First-principles data

Formula & System & Functional & Remark & Result \\
\hline
hydroxylated α-Al2O3(0001) with 15.3 bridging OH per nm² & reaction O-H* + YCp3 → O-Y(C5H5)2* + CpH (first ligand exchange), simulation box cross-sectional area: 1.37 nm2 & RPBE//r²SCAN+rVV10 & not checked against measurements; a ligand has slipped in that state & energy change on reactant adsorption (adsorbed minus separated) 1.43 eV \\
H-saturated Si(001)-(2×1) surface & reaction GeH3SiH3(g) + H* → GeH3* + SiH4(g) (exchange with a surface group; the molecule's Ge atom gives one of its own H atoms to the leaving group, and takes the surface's) at a surface Si atom, simulation box cross-sectional area: 2.36 nm2 & r²SCAN+rVV10 & not checked against measurements & energy change on reactant adsorption (adsorbed minus separated) -0.36 eV; net energy change from isolated reactants to isolated products -0.29 eV; net energy change for adsorption plus surface reaction, starting from separated reactants and excluding product desorption -0.44 eV; volatile by-product desorption energy 0.15 eV \\
β-Si3N4(0001) with 6.0 NH2 and 6.0 NH per nm² & reaction N-H* + SiH3Me → N-SiH2Me* + H2 (first ligand exchange), 1.50 nm² cell & HSE06-D3(BJ)//r²SCAN+rVV10 with a ωB97M-V cluster correction & not checked against measurements & energy change on reactant adsorption (adsorbed minus separated) -0.33 eV; net energy change from isolated reactants to isolated products -0.75 eV; net energy change for adsorption plus surface reaction, starting from separated reactants and excluding product desorption -0.78 eV; volatile by-product desorption energy 0.03 eV \\
anatase TiO2(001) ALD starting surface with 4.7 terminal hydroxyls (OH) per nm² & reaction O-H* + TiCp2Cl2 → O-Ti(C5H5)2Cl* + HCl (first ligand exchange), slab model with a 1.28 nm² lateral cell & rev-vdW-DF2//r²SCAN+rVV10 & not checked against measurements & energy of adsorption before reaction, with negative values for bound states -0.82 eV; E(separated products) − E(separated reactants) -0.25 eV; E_rxn with the gaseous product still adsorbed, relative to the separated reactants -0.50 eV; energy of desorption of the gaseous product 0.26 eV \\
pristine wurtzite ZnO(10-10) & reaction GaMe3 → GaMe2* + Me* (dissociative adsorption), slab model with a 1.34 nm² lateral cell & HSE06-D3(BJ)//r²SCAN+rVV10 & not checked against measurements & energy of adsorption before reaction, with negative values for bound states -1.81 eV; energy change on going from the separated reactants to the product -1.76 eV \\
otherwise H-covered diamond(110) & reaction PH3(g) → PH2* + H* (dissociative adsorption) at two bonded surface atoms (bare C and bare C), 1.07 nm² cell & r²SCAN+rVV10 & not checked against measurements & energy of adsorption before reaction, with negative values for bound states -0.26 eV; energy change on going from the separated reactants to the product -2.34 eV \\
bare bixbyite-type Y2O3(111) & ligand transfer O* + SiF4 → O-SiF3* + F*, which hands F to a top Y atom (originally bonded to 5 O), periodic surface cell, 1.94 nm² in area & HSE06-D3(BJ)//r²SCAN+rVV10 & not checked against measurements & energy of adsorption before the reaction step (negative if bound) -2.49 eV \\
hydroxylated hexagonal La2O3(0001), with 10.0 OH per nm² & reaction O-TaCl4* + H2O → O-TaCl3(OH)* + HCl (co-reactant's ligand exchange; following O-H* + TaCl5 → O-TaCl4* + HCl; the grafted Ta is bonded to two O of the surface; one surface proton has also moved), 1.20 nm² cell & r²SCAN+rVV10 & not checked against measurements; that state lies past the path's highest saddle & energy of adsorption before reaction, with negative values for bound states -0.89 eV \\
H-covered Ge(111) with one adatom bound to each topmost Ge & etch step (*Ge)SiH2(OH) + HCl(g) → *GeH + SiH2Cl(OH)(g) (HCl breaking the last Si-Ge back bond), simulation box with 1.25 nm² in-plane area & RPBE//r²SCAN+rVV10 & not checked against measurements & energy change on adsorption of the intact reactant (negative if bound) -0.03 eV; net energy change from isolated reactants to isolated products -0.84 eV; energy of reaction from infinitely separated reactants to surface-bound products prior to desorption -0.68 eV; desorption energy E_des of the volatile product -0.15 eV \\
pristine Ag(111) surface & reaction CoCp(CO)2 → Co(C5H5)(CO)* + CO* (dissociative adsorption), slab model with a 1.15 nm² lateral cell & RPBE//r²SCAN+rVV10 & not checked against measurements & energy of adsorption before reaction, with negative values for bound states 0.51 eV; energy change on going from the separated reactants to the product 1.50 eV; reaction energy for the lowest-energy site found, from separated reactants to product 1.53 eV \\
3C-SiC(001)-2x1, H-covered except at the site & reaction H(g) + SiH2Cl* → SiH2* + HCl(g) (abstraction by a radical) at a surface Si atom, neighbouring Si atom carrying H, lateral cell area 1.52 nm² & r²SCAN+rVV10 & not checked against measurements & energy of adsorption before reaction, with negative values for bound states -0.09 eV; E(separated products) − E(separated reactants) 0.05 eV; E_rxn with the gaseous product still adsorbed, relative to the separated reactants -0.08 eV; energy of desorption of the gaseous product 0.13 eV \\
α-cristobalite SiO2(101) with 4.9 single silanols per nm² & reaction O-BCl(OH)* + H2O → O-B(OH)2* + HCl (co-reactant's ligand exchange; following O-H* + BCl3 → O-BCl2* + HCl and then O-BCl2* + H2O → O-BCl(OH)* + HCl; the grafted B is bonded to one O of the surface), 1.63 nm² cell & rev-vdW-DF2//r²SCAN+rVV10 & not checked against measurements & energy change on reactant adsorption (adsorbed minus separated) -0.69 eV; net energy change from isolated reactants to isolated products -0.39 eV; net energy change for adsorption plus surface reaction, starting from separated reactants and excluding product desorption -0.84 eV; volatile by-product desorption energy 0.45 eV \\
LiF(100) & ligand transfer F* + Al(CH3)2(OCH3) → OCH3* + AlF(CH3)2, which hands OCH3 to a top Li atom (originally bonded to 5 F), 1.18 nm² cell & r²SCAN+rVV10 & not checked against measurements & energy of adsorption before the reaction step (negative if bound) -1.57 eV; energy of reaction between the separated reactants and the separated products 0.42 eV; energy change from the separated reactants to the products as adsorbed, desorption not included -1.02 eV; ΔE_des of the gaseous product 1.44 eV \\
bare GaSb(110) & etch step *Ga + *SbH2 + HF(g) → *Ga-F + SbH3(g) (HF turning SbH2 into SbH3; once the site has reacted with 2 HF), 1.58 nm² cell & rev-vdW-DF2//r²SCAN+rVV10 & not checked against measurements; the reference surface relaxed to a lower form & energy of adsorption before the reaction step (negative if bound) -0.47 eV; energy of reaction between the separated reactants and the separated products 0.90 eV; energy change from the separated reactants to the products as adsorbed, desorption not included 0.25 eV \\
amorphous HfO2 with 6.7 OH/nm² & reaction O-H* + Ta(NtBu)(NEt2)3 → O-Ta(NtBu)(NEt2)2* + HNEt2 (first ligand exchange), slab model with a 1.19 nm² lateral cell & RPBE//r²SCAN+rVV10 & not checked against measurements; one patch of a glass that a learned potential made & energy of adsorption before reaction, with negative values for bound states 1.27 eV; reaction energy ΔE, separated reactants → separated products, at the most favorable site found -0.47 eV \\
hydroxylated MgO(111), with 13.1 bridging OH per nm² & reaction O-Mg(C5H5)* + O3 → O-Mg(C5H5O3)* (oxidant's insertion; following O-H* + MgCp2 → O-Mg(C5H5)* + CpH; the grafted Mg is bonded to one O and two OH of the surface), 0.91 nm² cell & HSE06-D3(BJ)//r²SCAN+rVV10 & not checked against measurements; an electron probably moves on adsorption; its electronic state is in doubt; the surface has already gained unpaired spins & energy of adsorption before reaction, with negative values for bound states -0.24 eV \\
YF3 (010) & ligand transfer F* + Si(CH3)4 → CH3* + SiF(CH3)3, which hands CH3 to a top Y atom (originally bonded to 8 F), periodic surface cell, 1.66 nm² in area & rev-vdW-DF2//r²SCAN+rVV10 & not checked against measurements & energy of adsorption before the reaction step (negative if bound) -0.30 eV; energy of reaction between the separated reactants and the separated products 1.28 eV; energy change from the separated reactants to the products as adsorbed, desorption not included 0.70 eV; ΔE_des of the gaseous product 0.58 eV \\
TiN(111) surface with every next-layer N site occupied by NH & reaction N-Ti(NEtMe)3* + NH3 → N-Ti(NH2)(NEtMe)2* + HNEtMe (co-reactant's ligand exchange; following N-H* + Ti(NEtMe)4 → N-Ti(NEtMe)3* + HNEtMe; the grafted Ti is bonded to one N of the surface), slab model with a 0.93 nm² lateral cell & rev-vdW-DF2//r²SCAN+rVV10 & not checked against measurements & energy of adsorption before reaction, with negative values for bound states -0.32 eV; E(separated products) − E(separated reactants) 0.15 eV; E_rxn with the gaseous product still adsorbed, relative to the separated reactants -0.22 eV; energy of desorption of the gaseous product 0.36 eV \\
m-WO3(001) (clean) & reaction NH3 → NH2* + H* (dissociative adsorption), slab model with a 1.08 nm² lateral cell & rev-vdW-DF2//r²SCAN+rVV10 & not checked against measurements & energy of adsorption before reaction, with negative values for bound states -1.41 eV; energy change on going from the separated reactants to the product 0.51 eV; reaction energy for the lowest-energy site found, from separated reactants to product 0.24 eV \\
glassy GaF3 & ligand transfer F* + Si(CH3)4 → CH3* + SiF(CH3)3, which hands CH3 to a top Ga atom (originally bonded to 5 F), periodic surface cell, 1.39 nm² in area & HSE06-D3(BJ)//r²SCAN+rVV10 & not checked against measurements; one site of one small amorphous model & energy of adsorption before the reaction step (negative if bound) -0.58 eV; energy change from the separated reactants to the products as adsorbed, desorption not included -0.88 eV; overall reaction energy for the lowest-energy surface structure found, separated reactants to separated products -1.27 eV \\
LaF3(0001) & ligand transfer F* + HBr → Br* + HF, which hands Br to a top La atom (originally bonded to 9 F), 1.33 nm² cell & rev-vdW-DF2//r²SCAN+rVV10 & not checked against measurements & energy of adsorption before the reaction step (negative if bound) -0.42 eV; energy of reaction between the separated reactants and the separated products -0.15 eV; energy change from the separated reactants to the products as adsorbed, desorption not included -0.61 eV; ΔE_des of the gaseous product 0.47 eV \\
F-terminated β-Ga2O3(010) (11.6 F/nm²) & ligand transfer F* + SiBr(CH3)3 → Br* + SiF(CH3)3, which hands Br to a top Ga atom (originally bonded to 3 F and 2 O), periodic surface cell, 1.37 nm² in area & rev-vdW-DF2//r²SCAN+rVV10 & not checked against measurements; the surface is metastable, as it has a lower form & energy of adsorption before the reaction step (negative if bound) -0.87 eV; energy change from the separated reactants to the products as adsorbed, desorption not included -1.22 eV; overall reaction energy for the lowest-energy surface structure found, separated reactants to separated products -0.98 eV \\
amorphous InGaZnO4 with a surface OH density of 6.9 nm⁻² & reaction O-H* + SnMe(NMe2)3 → O-SnMe(NMe2)2* + HNMe2 (first ligand exchange), simulation box cross-sectional area: 1.16 nm2 & r²SCAN+rVV10 & not checked against measurements; one patch of a glass that a learned potential made & energy change on reactant adsorption (adsorbed minus separated) -1.82 eV; net energy change from isolated reactants to isolated products -2.16 eV; net energy change for adsorption plus surface reaction, starting from separated reactants and excluding product desorption -3.07 eV; volatile by-product desorption energy 0.91 eV \\
α-AlF3(01-12) with one added AlF3 unit & ligand transfer F* + SnCl4 → Cl* + SnFCl3, which hands Cl to the added Al atom (originally bonded to 5 F), 1.92 nm² cell & ωB97M-V//r²SCAN+rVV10 & not checked against measurements & energy of adsorption before the reaction step (negative if bound) -1.41 eV; energy of reaction between the separated reactants and the separated products 0.64 eV; energy change from the separated reactants to the products as adsorbed, desorption not included -1.32 eV; ΔE_des of the gaseous product 1.96 eV \\